{"compound": "BaPd6Si4", "space_group": "P-6m2", "method": "r2SCAN", "interband ε2 (3 eV)": 12, "interband ε2 (5 eV)": 7.0}
{"compound": "La3Pd2Au3", "space_group": "Cmcm", "method": "r2SCAN", "interband ε2 (0.5 eV)": 81, "interband ε2 (0.75 eV)": 53, "interband ε2 (1 eV)": 34, "interband ε2 (1.25 eV)": 25, "interband ε2 (1.5 eV)": 20, "interband ε2 (2 eV)": 14}
{"compound": "ZrCuInGa", "space_group": "Pmmm", "method": "r2SCAN", "interband ε2 (0.5 eV)": 22, "interband ε2 (0.75 eV)": 22, "interband ε2 (1 eV)": 21, "interband ε2 (1.25 eV)": 18, "interband ε2 (1.5 eV)": 17, "interband ε2 (2 eV)": 19}
{"compound": "Zr9W4B", "space_group": "P6_3/mmc", "method": "r2SCAN", "interband ε2 (0.5 eV)": 87, "interband ε2 (0.75 eV)": 61, "interband ε2 (1 eV)": 42, "interband ε2 (1.25 eV)": 39, "interband ε2 (1.5 eV)": 32, "interband ε2 (2 eV)": 27}
{"compound": "Nb2Pd", "space_group": "P4/nmm", "method": "r2SCAN", "interband ε2 (0.5 eV)": 67, "interband ε2 (0.75 eV)": 57, "interband ε2 (1 eV)": 42, "interband ε2 (1.25 eV)": 38, "interband ε2 (1.5 eV)": 33, "interband ε2 (2 eV)": 32}
{"compound": "Cu2AuSn4", "space_group": "R-3m", "method": "r2SCAN", "interband ε2 (3 eV)": 8.2, "interband ε2 (5 eV)": 4.7}
{"compound": "YAuIn", "space_group": "P-62m", "method": "r2SCAN", "interband ε2 (0.5 eV)": 9.9, "interband ε2 (0.75 eV)": 9.8, "interband ε2 (1 eV)": 31, "interband ε2 (1.25 eV)": 46, "interband ε2 (1.5 eV)": 35, "interband ε2 (2 eV)": 23}
{"compound": "Pd3PtIn2Te6", "space_group": "P-3m1", "method": "r2SCAN+rVV10", "interband ε2 (3 eV)": 11, "interband ε2 (5 eV)": 5.1}
{"compound": "CoRhGa2", "space_group": "Fm-3m", "method": "r2SCAN", "interband ε2 (0.5 eV)": 16, "interband ε2 (0.75 eV)": 11, "interband ε2 (1 eV)": 16, "interband ε2 (1.25 eV)": 20, "interband ε2 (1.5 eV)": 24, "interband ε2 (2 eV)": 18}
{"compound": "Mg2ZnAl2", "space_group": "C2/c", "method": "r2SCAN", "interband ε2 (3 eV)": 9.6, "interband ε2 (5 eV)": 1.8}
{"compound": "VFe4Au", "space_group": "F-43m", "method": "r2SCAN", "interband ε2 (0.5 eV)": 22, "interband ε2 (0.75 eV)": 65, "interband ε2 (1 eV)": 64, "interband ε2 (1.25 eV)": 39, "interband ε2 (1.5 eV)": 35, "interband ε2 (2 eV)": 23}
{"compound": "WC-type NbN", "method": "r2SCAN", "interband ε2 (0.5 eV)": 7.9, "interband ε2 (0.75 eV)": 7.6, "interband ε2 (1 eV)": 6.7, "interband ε2 (1.25 eV)": 6.6, "interband ε2 (1.5 eV)": 8.2, "interband ε2 (2 eV)": 11}